formula	symmetry	method	result
LiPmS2	R-3m	DFT-r2SCAN	effective mass of holes in the a–b plane 2.3 m_0; hole effective mass along the c axis 0.44 m_0
NaSbCl2F4	P4_2/m	DFT-r2SCAN	effective mass of holes in the a–b plane 4.3 m_0
Ca2AgCoN2	Pmmm	DFT-r2SCAN	hole effective mass along the c axis 0.17 m_0; hole effective mass along [100] 0.64 m_0; mh* (∥ b) 1.8 m_0
VO2 (vanadium(IV) oxide)	P1	r2SCAN+U	hole mass 18° off [110] 6.1 m_0; hole mass 5° off [1−11] 7.0 m_0; hole mass 12° off [10−1] 10 m_0